Fr₃Bi in Fm-3m, #225
functional: r2SCAN+SOC
remark: doubtful
density of states within about 0.2 eV of the Fermi energy: 0.240 states/eV per atom

Ir₂Rh in P4/mmm, #123
functional: rev-vdW-DF2
density of states within about 0.2 eV of the Fermi energy: 1.057 states/eV per atom

Au₅CuSn₆ (10-10) surface in P-31m, #162, 12.9 Å film
functional: r2SCAN+SOC
density of states within about 0.2 eV of the Fermi energy: 0.397 states/eV per atom

Nb₂ZnAl₃ (10-10) surface in P6₃/mmc, #194, 4.4 Å film
functional: optB88-vdW
density of states within about 0.2 eV of the Fermi energy: 0.987 states/eV per atom

Ca₃ZnAl₃Sn₂ in P-62m, #189
functional: r2SCAN+SOC
density of states within about 0.2 eV of the Fermi energy: 0.347 states/eV per atom

ScPtGaAl in Cmc21
functional: HISS
density of states within about 0.2 eV of the Fermi energy: 0.264 states/eV per atom

CoPdSn₂ (10-10) surface in P-3m1, #164, 3.4 Å film
functional: r2SCAN
density of states within about 0.2 eV of the Fermi energy: 0.622 states/eV per atom
spin polarization near EF: -21.95 %
largest on-site spin moment: 1.552 Bohr magnetons

Ba₂AuSe (100) surface in Pmmn, #59, 9.1 Å film
functional: PBEsol
density of states within about 0.2 eV of the Fermi energy: 0.596 states/eV per atom

HfNb₂N (101) surface in P4/nmm, #129, 9.3 Å film
functional: PBEsol
density of states within about 0.2 eV of the Fermi energy: 0.839 states/eV per atom

Ti₄BiN₂S in P-6m2, #187
functional: HSE12
density of states within about 0.2 eV of the Fermi energy: 0.340 states/eV per atom

NbMoSi (10-10) surface in P-62m, #189, 17.9 Å film
functional: LDA
density of states within about 0.2 eV of the Fermi energy: 0.534 states/eV per atom

BaPt₄B₄ (001) surface in I4/m, #87, 5.3 Å film
functional: PBEsol
density of states within about 0.2 eV of the Fermi energy: 0.490 states/eV per atom

Au₂SnBi, (001)-cut slab, about 8 Å thick ({10-10} on the underlying hexagonal axes)
functional: LDA (VWN)
density of states within about 0.2 eV of the Fermi energy: 0.470 states/eV per atom

Y₄Ag₂ZnAl (10-10) surface in R-3m, #166, 4.4 Å film
functional: HSE06
density of states within about 0.2 eV of the Fermi energy: 0.745 states/eV per atom

Ta₃W₃Mo in R3m, #160
functional: r2SCAN
density of states within about 0.2 eV of the Fermi energy: 0.612 states/eV per atom

Nb₂WMo₆ (100) surface in C2/m, #12, 12.1 Å film
functional: HSEsol
density of states within about 0.2 eV of the Fermi energy: 0.488 states/eV per atom

FeGe2 in I4/mcm, (100) surface, 8.7 Å film
functional: r2SCAN
density of states within about 0.2 eV of the Fermi energy: 0.527 states/eV per atom
spin polarization near EF: -12.81 %
largest on-site spin moment: 2.287 Bohr magnetons

Sr₂RhCuO₆, (100)-cut slab, about 10 Å thick
functional: LDA
density of states within about 0.2 eV of the Fermi energy: 0.567 states/eV per atom
spin polarization near EF: -14.07 %
largest on-site spin moment: 0.884 Bohr magnetons

CaY2Ru, (110) film, about 10 Å thick (on the ordered crystal's own axes), with Ba for the outermost Ca
functional: vdW-DF3-opt1
density of states within about 0.2 eV of the Fermi energy: 1.069 states/eV per atom

MoMnGaC (11-20) surface in P-3m1, #164, 7.4 Å film
functional: HSE06
density of states within about 0.2 eV of the Fermi energy: 0.296 states/eV per atom
spin polarization near EF: 21.11 %
largest on-site spin moment: 3.542 Bohr magnetons

SrRhAs in P6₃/mmc, #194
functional: PBEsol
density of states within about 0.2 eV of the Fermi energy: 0.855 states/eV per atom
isotropic shear modulus μ (Hill approximation): 26.23 GPa
Young's modulus (Voigt–Reuss–Hill average): 71.02 GPa
elastic constant C11: 155.6 GPa
elastic constant C12: 118.3 GPa
elastic constant C13: 41.73 GPa

molybdenum diphosphide (MoP₂) in Cmc2₁, #36, (100) face, 9.4 Å film
functional: WC
density of states within about 0.2 eV of the Fermi energy: 0.645 states/eV per atom

LaGaAl₃ (100) surface in I4mm, #107, 10.6 Å film
functional: BEEF-vdW
remark: doubtful
density of states within about 0.2 eV of the Fermi energy: 0.547 states/eV per atom

iron (Fe) in Fm-3m, #225, (001) face, 6.8 Å film
functional: PBEsol
density of states within about 0.2 eV of the Fermi energy: 1.026 states/eV per atom
spin polarization near EF: -27.64 %